Within r²SCAN, Mg₂CoSn [P6₃/mmc] is found to have an a-axis lattice constant of 4.392 Å, a cell parameter along the c axis of 8.657 Å, a crystallographic density D_x of 5.197 g/cm³, an average distance from each atom to its closest neighbor of 2.681 Å and a minimum atomic pair distance r_min of 2.535 Å. Within r²SCAN, BaAg₂SiS₂Te₂ [C2] is found to have an a-axis lattice constant of 9.763 Å, a unit-cell edge length b of 8.390 Å, a cell parameter along the c axis of 7.184 Å, a crystallographic density D_x of 5.244 g/cm³, an average distance from each atom to its closest neighbor of 2.506 Å and a β (conventional cell) of 131.1 deg.